Simulation summary

Calculations on the gas-phase protolysis SiCl3CH3 + HCl → SiCl4 + CH4 with PBE0-D3(BJ)//ωB97X-D3(BJ) yield an enthalpy of reaction at 298 K of -68.4 kJ/mol. Calculations on the gas-phase conversion of AlF$_{2}$I to AlFI$_{2}$ via protonolysis by HI with release of HF with CCSD(T)//ωB97X-D3(BJ) yield an enthalpy of reaction at 298 K of 36.6 kJ/mol. Calculations on the reaction of gaseous SiH$_{2}$Cl$_{2}$ with Si(CH$_{3}$)$_{3}$(N(CH$_{3}$)$_{2}$) to give SiHCl$_{2}$N(CH$_{3}$)$_{2}$ and SiH(CH$_{3}$)$_{3}$ with CCSD(T)//ωB97X-D3(BJ) (remark: not checked against measurements) yield an enthalpy of reaction at 298 K of -19.7 kJ/mol. Calculations on the exchange reaction Al(CH$_{3}$)$_{2}$Cl(g) + BBr$_{3}$(g) → Al(CH$_{3}$)BrCl(g) + BBr$_{2}$CH$_{3}$(g) with PW6B95-D3(BJ)//ωB97X-D3(BJ) (remark: not checked against measurements) yield an enthalpy of reaction at 298 K of -105.2 kJ/mol. Calculations on the exchange reaction MoHCl$_{3}$(g) + BH$_{3}$(g) → MoH$_{2}$Cl$_{2}$(g) + BH$_{2}$Cl(g) with r²SCAN-D4//ωB97X-D3(BJ) (remark: not checked against measurements) yield an enthalpy of reaction at 298 K of 45.6 kJ/mol. With PW6B95-D3(BJ)//ωB97X-D3(BJ), we obtain for the gas-phase conversion of Ti(CH$_{3}$O)$_{3}$F to Ti(CH$_{3}$O)$_{4}$ via protonolysis by CH$_{3}$OH with release of HF (remark: the same calculation in ωB97M-V missed its lab check on transition metals' reaction enthalpies) an enthalpy of reaction at 298 K of 47.0 kJ/mol. With PW6B95-D3(BJ)//ωB97X-D3(BJ), we obtain for the gas-phase conversion of SnCl$_{2}$ to Sn(CH$_{3}$S)Cl via protonolysis by CH$_{3}$SH with release of HCl an enthalpy of reaction at 298 K of 32.3 kJ/mol. With PBE0-D3(BJ)//ωB97X-D3(BJ), we obtain for the gas-phase ligand exchange Pt(acac)2 + SiH(CH3)3 → PtH(acac) + Si(CH3)3(OC(CH3)(CHC(CH3)(O))) (acac: acetylacetonate) (remark: not checked against measurements) an enthalpy of reaction at 298 K of 114.4 kJ/mol. Calculations on the gas-phase reaction Ru(chd)(CO)2 + SiH3NHSiH3 → RuH(N(SiH3)2)(chd)(CO)2 (second reactant: a molecular model of an imide bridge; surface modeled: silicon nitride; chd: 1,3-cyclohexadiene) with r²SCAN-D4//ωB97X-D3(BJ) (remark: not checked against measurements; the new group bends back onto the metal, which a surface may not allow; a species has a lower, rearranged form; an atom bridges the metal and another atom in the product) yield an enthalpy of reaction at 298 K of -28.4 kJ/mol. Calculations on the gas-phase abstraction reaction between Pt(acac)2 and chlorine atoms producing Pt(CH$_{3}$C(O)CHC(CH$_{2}$)O)(acac) plus HCl (acac: acetylacetonate) with PW6B95-D3(BJ)//ωB97X-D3(BJ) (remark: the same calculation in ωB97M-V missed its lab check on transition metals' reaction enthalpies) yield an enthalpy of reaction at 298 K of -42.1 kJ/mol. With ωB97M-V//ωB97X-D3(BJ), we obtain for the exchange reaction RuHCl(CO)$_{3}$(g) + SiH$_{4}$(g) → RuH$_{2}$(CO)$_{3}$(g) + SiH$_{3}$Cl(g) (remark: not checked against measurements) an enthalpy of reaction at 298 K of 4.4 kJ/mol, a reaction Gibbs free energy (T = 100 °C, p = 1 bar) of -1.6 kJ/mol, a reaction Gibbs free energy (T = 200 °C, p = 1 bar) of -3.6 kJ/mol, a reaction Gibbs free energy (T = 300 °C, p = 1 bar) of -5.7 kJ/mol and a reaction Gibbs free energy (T = 400 °C, p = 1 bar) of -7.9 kJ/mol. With PBE0-D3(BJ)//ωB97X-D3(BJ), we obtain for the gas-phase abstraction Hf(N(CH3)2)3Cp + H → Hf(CH3NCH2)(N(CH3)2)2Cp + H2 (remark: the same calculation in ωB97M-V missed its lab check on transition metals' reaction enthalpies) an enthalpy of reaction at 298 K of -59.3 kJ/mol. With PW6B95-D3(BJ)//ωB97X-D3(BJ), we obtain for the gas-phase protolysis Sc(Me-amd)Cp2 + CH3OH → Sc(Me-amd)(CH3O)Cp + CpH (Me-amd: N,N'-dimethylacetamidinate) (remark: the same calculation in ωB97M-V missed its lab check on transition metals' reaction enthalpies) an enthalpy of reaction at 298 K of 27.7 kJ/mol. Calculations on the exchange reaction SnHCl(g) + SiH$_{4}$(g) → SnH$_{2}$(g) + SiH$_{3}$Cl(g) with PW6B95-D3(BJ)//ωB97X-D3(BJ) (remark: not checked against measurements) yield an enthalpy of reaction at 298 K of 53.4 kJ/mol. With r²SCAN-D4//ωB97X-D3(BJ), we obtain for the gas-phase abstraction SiH(N(CH3)2)3 + NH2 → Si(N(CH3)2)3 + NH3 an enthalpy of reaction at 298 K of -57.3 kJ/mol. With CCSD(T)//PBE0-D3(BJ), we obtain for the gas-phase reaction NiI2 + SiH4 → NiHI + SiH3I (remark: not checked against measurements; the program warned about an electronic state; a large T1 diagnostic) a reaction enthalpy at 298 K of 96.5 kJ/mol. With PW6B95-D3(BJ)//ωB97X-D3(BJ), we obtain for the gas-phase addition WO2Cl2 + SiCl(CH3)3 → WO(Si(CH3)3(O))Cl3 (remark: not checked against measurements) an enthalpy of reaction at 298 K of -74.1 kJ/mol. Calculations on the gas-phase reaction WCl5 + cyclo[OSiH2OSiH2OSiH2OSiH2] → W(OSiH2OSiH2OSiH2OSiH2Cl)Cl4 (second reactant: a molecular model of a siloxane ring of four Si; surface modeled: silica) with ωB97M-V//ωB97X-D3(BJ) (remark: not checked against measurements; the new group bends back onto the metal, which a surface may not allow; strong spin-orbit coupling is left out) yield an enthalpy of reaction at 298 K of -68.9 kJ/mol, a reaction Gibbs free energy (T = 100 °C, p = 1 bar) of 4.4 kJ/mol, a reaction Gibbs free energy (T = 200 °C, p = 1 bar) of 23.2 kJ/mol, a reaction Gibbs free energy (T = 300 °C, p = 1 bar) of 41.6 kJ/mol and a reaction Gibbs free energy (T = 400 °C, p = 1 bar) of 59.7 kJ/mol. Calculations on the gas-phase protolysis MoO2I2 + CH3CH(CH3)OH → MoO2(CH3CH(CH3)O)I + HI with PW6B95-D3(BJ)//ωB97X-D3(BJ) (remark: the same calculation in ωB97M-V missed its lab check on transition metals' reaction enthalpies) yield an enthalpy of reaction at 298 K of 1.7 kJ/mol. With PW6B95-D3(BJ)//ωB97X-D3(BJ), we obtain for the gas-phase insertion W(CH3)6 + SiCl2 → W(SiCl2CH3)(CH3)5 (remark: the same calculation in ωB97M-V missed its lab check on transition metals' reaction enthalpies) an enthalpy of reaction at 298 K of -230.2 kJ/mol. With r²SCAN-D4//ωB97X-D3(BJ), we obtain for the gas-phase protolysis MoCp2Cl2 + N2H4 → Mo(NH2NH)Cp2Cl + HCl (remark: the same calculation in ωB97M-V missed its lab check on transition metals' reaction enthalpies) an enthalpy of reaction at 298 K of 61.8 kJ/mol. With PW6B95-D3(BJ)//ωB97X-D3(BJ), we obtain for the gas-phase ligand exchange Sb(N(CH$_{3}$)$_{2}$)3 + SiH$_{2}$Cl$_{2}$ → Sb(N(CH$_{3}$)$_{2}$)2Cl + SiH$_{2}$ClN(CH$_{3}$)$_{2}$ (remark: not checked against measurements) an enthalpy of reaction at 298 K of -64.3 kJ/mol. With ωB97M-V//ωB97X-D3(BJ), we obtain for the gas-phase ligand exchange SnH3(CH3) + SiH4 → SnH4 + SiH3CH3 (remark: not checked against measurements) an enthalpy of reaction at 298 K of -19.7 kJ/mol, a reaction Gibbs free energy (T = 100 °C, p = 1 bar) of -18.1 kJ/mol, a reaction Gibbs free energy (T = 200 °C, p = 1 bar) of -17.7 kJ/mol, a reaction Gibbs free energy (T = 300 °C, p = 1 bar) of -17.4 kJ/mol and a reaction Gibbs free energy (T = 400 °C, p = 1 bar) of -17.1 kJ/mol. With PW6B95-D3(BJ)//ωB97X-D3(BJ), we obtain for the gas-phase protolysis VOCl3 + HN(CH3)2 → VO(N(CH3)2)Cl2 + HCl (remark: the same calculation in ωB97M-V missed its lab check on transition metals' reaction enthalpies) an enthalpy of reaction at 298 K of -18.0 kJ/mol.